Simulation summary

At the BEEF-vdW on rev-vdW-DF2 geometries level, an ordered monolayer of the carboxylic acid C12H24O3 (R-COOH → RCOO* + ½ H2, R = 11-hydroxyundecyl) on clean Ni(111) single-crystal surface (packing density 4.81 molecules/nm², 1 per supercell) (remark: not checked against measurements) shows a grafting energy per molecule from the vapour onto the ungrafted surface (favourable when negative) of -1.32 eV and a work function of the surface without the monolayer of 5.28 eV. At the HSE06 hybrid DFT level, the V<sub>C</sub>-Ga<sub>Si</sub> complex in 4H-SiC (4H polytype, charge 0, spin 1/2, on the hexagonal site of Si and the quasi-cubic site of C, about Cs symmetry, nucleus: Si with 4 C at 1.88 to 1.89 Å, 3.03 Å from the atom with the most spin, mean of 2 alike) (remark: the isotropic part lacks core polarization) shows a smallest-magnitude principal value of the ²⁹Si hyperfine tensor of -20.8 MHz, a ²⁹Si hyperfine parameter A<sub>2</sub> (principal values ordered by magnitude) of -21.0 MHz and a largest-magnitude principal value of the ²⁹Si hyperfine tensor of -29.4 MHz. At the r2SCAN+rVV10 level, oxygen vacancy near the a-SiO<sub>2</sub>/a-InGaZnO<sub>4</sub> interface (model 2) (6.4 Å into the amorphous InGaZnO4 from interface 2, total charge 0, reaction: the O vacancy + H2 → 2 H on its cations) (remark: one path at one site in one model; HSE06 and r2SCAN have different tops; not checked against measurements) shows an energy at the top of the minimum-energy path relative to the unreacted neutral site and isolated H<sub>2</sub> of 1.56 eV. At the r2SCAN meta-GGA level, an O atom (bonded to 4 Zn at 1.90 to 2.07 Å) in amorphous In-Ga-Zn oxide (In:Ga:Zn = 1:1:2) (defect-free, quenched sample 8) (remark: such values missed their lab check; a learned potential made the glass) shows a ¹⁷O C_Q of 2.39 MHz and a quadrupolar asymmetry parameter η<sub>Q</sub> of 0.61. At the RPBE ΔSCF on r2SCAN+rVV10 geometries level, a Cl atom (bonded to 3 Mo of the surface) of reacted SiH3Cl (split into SiH2 (on Mo), H (on Mo) and Cl (on Mo)) on uncovered (110) face of molybdenum (coverage 0.89 × 10¹⁴ cm⁻²) (remark: its lab check passed, but had no case like this; other products may be lower) shows a binding energy of the Cl 2p3/2 photoemission line (zero at the Fermi level, calibrated using one measured line) of 199.40 eV. According to r2SCAN+rVV10, the band of the torsion of OH bonded to Si (mixed with the motion of the slab's own bonds; skeletal bend at Si bonded to four O; the higher in wavenumber of 2 such; one mode per cell) at the reacting site after the step O-H* + SiMe3(OEt) → O-SiMe2(OEt)* + CH4 on amorphous SiO<sub>2</sub> surface with 4.1 OH groups per nm² (1.5 nm² supercell) (remark: not checked against measurements; one small patch, and a learned potential made the glass; the product may have lower forms; less sure, as it couples to atoms that were held) has an infrared intensity I<sub>⊥</sub> (per cell, field perpendicular to the surface plane) of 0.7 km/mol. According to r2SCAN meta-GGA, Au at the coincidence interface of Cu(111) with Si-terminated 3C-SiC(111) (one solute atom per 0.72 nm², matched at 13:9 surface cells, rotated by 13.9°, SiC strained by -1.4% and -1.4%) (remark: this method missed its lab check; an idealized interface, with no sites tried inside the SiC; the conductor would break within itself first; includes a transfer of charge that parted faces wouldn't have) has a Rice-Wang change in work of separation per solute atom, solute on the SiC fracture surface (negative if embrittling) of -0.14 eV and a solute effect on work of separation, ΔW<sub>sep</sub> per unit area, solute on the SiC cleavage surface of -0.03 J/m2. At the B3LYP-D4/C-PCM level, the first transition state in the aqueous cleavage of the Sn-O bond of Sn(OH)3-OSn(OH)3 (a cluster model of SnO2) by F⁻ (6 further explicit waters, etchant at 1 mol/L, a path on which the metal first binds the new group; at this point: Sn-F forms) shows a Sn-O bond distance (bond to the leaving group) of 2.141 Å, a magnitude of the imaginary frequency ν‡ of 52 cm-1, a d(Sn–F) of the forming bond of 3.145 Å and an angle of the bond being formed to the leaving-group bond of 90 °. At the r2SCAN on r2SCAN+rVV10 geometries level, a Ga atom (in C2H6GaO; bonded to O and C, and to 2 O of the surface) of the adsorbed product of the step O-GaEt2* + H2O → O-GaEt(OH)* + C2H6 (earlier: GaEt3 binds at O-H and loses Et as C2H6) on amorphous InGaZnO<sub>4</sub> with a surface OH density of 6.9 nm⁻² (coverage 0.86 × 10¹⁴ cm⁻²) (remark: one small patch, and a learned potential made the glass; the surface is metastable, as it has a lower form; the product may have lower forms) shows a Bader atomic charge q(Ga) in the electronic ground state of 1.66 e, a Bader charge of Ga with the core hole (hole charge included) of 2.00 e and an extra electrons in the adsorbate's Bader volumes with the core hole relative to the ground state (overestimate of charge transfer) of 0.33. At the RPBE//r2SCAN+rVV10 level, a neutral N atom on Si's site in H-covered Si(001)-2×1, strained by −3.0% in its plane (2.22 nm² cell) (remark: r2SCAN+rVV10 missed its lab check; includes a rearrangement of the surface; the dopant has lost some of that site's bonds) shows an E<sub>seg</sub> (9th → 2nd atomic layer), negative when favorable of -0.58 eV. According to optB86b-vdW, a two-layer SnSSe-on-GaSe stack in AbbA CbA order, S-Sn-Se from the bottom within SnSSe (registry given bottom first, anions in caps, strained to a shared lattice constant a) (remark: not checked against measurements; sensitive to the choice of valence shells) has a total energy relative to the AbbA BaC-stacked bilayer of -9.28 meV per unit cell and a vdW gap d<sub>vdW</sub> (atomic plane to atomic plane) of 2.990 Å. At the r2SCAN meta-GGA level, As on N's site next to interstitial Be in wurtzite GaN in P63mc (charge +2, Cs symmetry, local vibrational mode: the 2nd highest of 7) (remark: may lie within the host's longitudinal optical band) shows a harmonic wavenumber ν̃ of 775 cm-1.